{"compound": "ZrO2", "space_group": "C2/m, no. 12", "system": "neutral v_Zr (site 2 of 2), O-rich environment, 36 atoms per supercell", "method": "SCAN+rVV10", "remark": "doubtful: it includes the strain energy of another functional's geometry", "ΔE_f [eV]": 6.1}
{"compound": "Sc6IrO12", "space_group": "R-3, no. 148", "system": "neutral H_i, supercell size: 38 atoms, reference: pure elements", "method": "GGA-PBEsol", "ΔE_f [eV]": -0.8}
{"compound": "TaSn3Se8", "space_group": "P-3m1, no. 164", "system": "neutral v_Sn (site 2 of 2), supercell size: 36 atoms, reference: pure elements", "method": "PET-OMAD-S (machine-learned potential)", "remark": "doubtful: it includes the strain energy of another functional's geometry", "ΔE_f [eV]": 4.9}
{"compound": "Lu4B3C4", "space_group": "P2/m, no. 10", "system": "neutral v_Lu (5-fold site), supercell size: 44 atoms, reference: pure elements", "method": "PET-OMAD-S (machine-learned potential)", "ΔE_f [eV]": 5.4}
{"compound": "CaY2HfAs4", "space_group": "P2/m", "system": "neutral Y vacancy (site 1 of 2), 32-atom cell, from the pure elements", "method": "GGA-PBEsol", "ΔE_f [eV]": 5.6}
{"compound": "La3Pd", "space_group": "Cmcm, no. 63", "system": "neutral La_Pd, Pd-rich environment, 24 atoms per supercell", "method": "GGA-PBEsol", "ΔE_f [eV]": 2.7}
{"compound": "CaMg2Cu2", "space_group": "C2/m", "system": "neutral Mg-on-Cu antisite, 45-atom cell, from the pure elements", "method": "DFT-LDA", "remark": "doubtful: it includes the strain energy of another functional's geometry", "ΔE_f [eV]": 0.5}
{"compound": "YRhBC", "space_group": "P4/nmm, no. 129", "system": "neutral C_B, supercell size: 32 atoms, reference: pure elements", "method": "GGA-PBEsol", "ΔE_f [eV]": 0.8}
{"compound": "CuGa4Al", "space_group": "I4/mcm, no. 140", "system": "neutral Cu_i, supercell size: 24 atoms, reference: pure elements", "method": "BEEF-vdW", "remark": "doubtful: it includes the strain energy of another functional's geometry", "ΔE_f [eV]": 0.9}
{"compound": "YPt6B2", "space_group": "P6/mmm, no. 191", "system": "neutral v_Y, supercell size: 54 atoms, reference: pure elements", "method": "GGA-PBEsol", "ΔE_f [eV]": 5.6}
{"compound": "MgCrF6", "space_group": "P312, no. 149", "system": "neutral F_i, supercell size: 24 atoms, reference: pure elements", "method": "HSE", "remark": "doubtful: it includes the strain energy of another functional's geometry", "ΔE_f [eV]": 2.1}
{"compound": "NaRaIrH6", "space_group": "F-43m", "system": "neutral Ir-on-Na antisite, 36-atom cell, from the pure elements", "method": "PBEsol+D3(BJ)-ATM", "ΔE_f [eV]": 7.3}
{"compound": "Sr2Cu4SnGe3", "space_group": "P-4m2, no. 115", "system": "neutral v_Cu (site 2 of 3), supercell size: 30 atoms, reference: pure elements", "method": "OFR2", "remark": "doubtful: it includes the strain energy of another functional's geometry", "ΔE_f [eV]": 1.0}
{"compound": "Ba2Ca2PBiO", "space_group": "I4mm, no. 107", "system": "neutral Ca_i, supercell size: 35 atoms, reference: pure elements", "method": "r²SCAN+D3(BJ)-ATM", "remark": "doubtful: it includes the strain energy of another functional's geometry", "ΔE_f [eV]": 2.3}
{"compound": "Ga3Al4P6As", "space_group": "R3m, no. 160", "system": "neutral Al_Ga (next to 1 As and 3 P), supercell size: 42 atoms, reference: pure elements", "method": "GGA-PBEsol", "ΔE_f [eV]": -0.3}
{"compound": "Ti2AlN", "space_group": "R3m", "system": "neutral Ti vacancy (site 2 of 2), 28-atom cell, from the pure elements", "method": "MS-B86bl", "remark": "doubtful: it includes the strain energy of another functional's geometry", "ΔE_f [eV]": 3.5}